| crystal | symmetry | method | volume [Å³/atom] |
|---|---|---|---|
| Ta-Ru-Rh-Cu compound TaRuRhCu | P4mm | DFT (PBEsol) | 14 |
| TiSiC2 | R3m | MACE-MPA-0 (machine-learned potential) | 12 |